Q: What does DFT (r2SCAN) give for the Ga3AlN4 (010) surface (#8) (6.3 Å thin film)?
A: The ionization potential is 6.1 eV.

Task: estimate the hybrid DFT (HSE06) result for IrCo3Si2 (#26) (remark: doubtful: it includes the strain energy of another functional's geometry).
Answer: E_f -0.4 eV atom⁻¹

Q: What does DFT (r2SCAN) give for neutral Ni_Mn in Mn2FePt2Ni7 (#65) (24-site supercell)?
A: The density of states N(E) averaged over approximately EF ± 0.4 eV is 0.658 states/eV per atom, the spin polarisation in the vicinity of the Fermi level is -48.05 %, the total spin magnetic moment of the cell is 29.92 μB and the max. atomic spin moment ms is 3.800 μB.

Task: estimate the DFT-PBEsol result for Nb_Mo in MoPt2Cu (#123) (1/8 substitution).
Answer: energy of substitution -0.8 eV

Task: estimate the DFT-PBEsol result for P substituting for O (next to 4 Zn) in MgZn7O8 (I-42m) (1 in 16) (remark: doubtful).
Answer: total spin magnetic moment of the cell 0.333 μB and max. atomic spin moment ms 0.102 μB

Q: What does DFT (r2SCAN) give for neutral V_Ga (9-fold site) in Sc3IrGa5 (#157) (27-atom simulation cell, with respect to the elemental phases)?
A: The E_form is 2.1 eV.

Task: estimate the DFT (r2SCAN) result for CrAu8Ag2 (#2) (remark: not the ground state).
Answer: magnetization M 0.4 μ_B/atom

Task: estimate the DFT-PBEsol result for the (10-10) surface of Ca2Mg3Zn (P63/mmc) (15.9 Å film).
Answer: density of states N(E) averaged over approximately EF ± 0.2 eV 0.678 states/eV per atom